Simulation summary

Formula; Space group; Method; Remark; Maximum zone-center phonon frequency (no LO-TO splitting) [cm^-1]
Lu2 O4 Sr1; No. 227; r2SCAN meta-GGA; without LO-TO splitting; 592